DFT results

AgCuNiSn (100) surface in #31, 8.7 Å film
functional: PBE
remark: doubtful: it includes the strain energy of another functional's geometry
surface energy: 0.81 J/m2